At the r2SCAN+rVV10 shifted to the HSE06 gap level, Cs2GdHoSe4 (P-3m1, No. 164) shows a refractive index at long wavelengths of 2.30, an electronic permittivity of 5.28, a refractive index at 589 nm of 2.45, a birefringence at long wavelengths of 0.070, a birefringence at 589 nm of 0.102 and an onset of direct absorption at 1 per μm of 3.23 eV. At the r2SCAN+rVV10 shifted to the HSE06 gap level, LuSeAt (Pmmn, No. 59) shows a refractive index at long wavelengths of 2.38, an electronic permittivity of 5.69, a refractive index at 589 nm of 2.55, a birefringence at long wavelengths of 0.115, a birefringence at 589 nm of 0.165 and an onset of direct absorption at 1 per μm of 3.32 eV. According to r2SCAN shifted to the HSE06 gap, CaMgNiH4 (P2_13, No. 198) has a refractive index at long wavelengths of 2.41, an electronic permittivity of 5.83, a refractive index at 589 nm of 2.66, a Abbe number of 6.4, an onset of direct absorption at 1 per μm of 3.01 eV and a calculated onset above band gap of 0.15 eV. At the r2SCAN+rVV10 shifted to the HSE06 gap level, Ba2CeBr8 (C2/m, No. 12) shows a refractive index at long wavelengths of 1.88, an electronic permittivity of 3.52, a refractive index at 589 nm of 2.02, a birefringence at long wavelengths of 0.054, a birefringence at 589 nm of 0.116 and an onset of direct absorption at 1 per μm of 2.40 eV. According to r2SCAN+rVV10 shifted to the HSE06 gap, CsCuICl6 (P1) has a refractive index at long wavelengths of 1.95, an electronic permittivity of 3.82, a refractive index at 589 nm of 2.05, a birefringence at long wavelengths of 0.476, a birefringence at 589 nm of 0.575 and a Abbe number of 9.7. According to r2SCAN+rVV10 shifted to the HSE06 gap, CsLaMgTe3 (Cmcm, No. 63) has a refractive index at long wavelengths of 2.37, an electronic permittivity of 5.63, a refractive index at 589 nm of 2.60, a birefringence at long wavelengths of 0.117, a birefringence at 589 nm of 0.194 and an onset of direct absorption at 1 per μm of 2.67 eV. At the r2SCAN+U shifted to the HSE06 gap level, FeTe2O5 (Pna2_1, No. 33) shows a refractive index at long wavelengths of 2.14, an electronic permittivity of 4.59, a refractive index at 589 nm of 2.25, a birefringence at long wavelengths of 0.030, a birefringence at 589 nm of 0.029 and an onset of direct absorption at 1 per μm of 2.42 eV. According to r2SCAN+rVV10 shifted to the HSE06 gap, SrCuScTe3 (Cmcm, No. 63) has a refractive index at long wavelengths of 3.05, an electronic permittivity of 9.30, a refractive index at 589 nm of 3.81, a birefringence at long wavelengths of 0.172, a birefringence at 589 nm of 0.771 and an onset of direct absorption at 1 per μm of 1.25 eV. At the r2SCAN+rVV10 shifted to the HSE06 gap level, C9H11NO5S (P2_1, No. 4) shows a refractive index at long wavelengths of 1.68, an electronic permittivity of 2.83, a refractive index at 589 nm of 1.71, a birefringence at long wavelengths of 0.108, a birefringence at 589 nm of 0.127 and a Abbe number of 32. At the r2SCAN shifted to the HSE06 gap level, Li2TiGeO5 (P4/nmm) shows a refractive index at long wavelengths of 1.83, an electronic permittivity of 3.35, a refractive index at 589 nm of 1.86, a birefringence at long wavelengths of 0.081, a birefringence at 589 nm of 0.084 and a Abbe number of 42. At the r2SCAN+rVV10 shifted to the HSE06 gap level, Tl3PbIn3Br8 (R-3m) shows a refractive index at long wavelengths of 2.22, an electronic permittivity of 4.95, a refractive index at 589 nm of 2.42, a birefringence at long wavelengths of 0.000, a birefringence at 589 nm of 0.004 and an onset of direct absorption at 1 per μm of 2.39 eV. At the r2SCAN shifted to the HSE06 gap level, Y2Ag3ScS6 (C2/m) shows a refractive index at long wavelengths of 2.48, an electronic permittivity of 6.17, a refractive index at 589 nm of 2.64, a birefringence at long wavelengths of 0.150, a birefringence at 589 nm of 0.177 and an onset of direct absorption at 1 per μm of 2.99 eV.